DFT results

1. Ba4Ti3O10 (space group Fmm2, No. 42): GGA-PBEsol (remark: the same calculation in r2SCAN+rVV10 missed its lab check; functionals disagree over twofold along one direction; the cell is polar, so this may be a frozen ferroelectric's response) εs (at 0 K) 52.2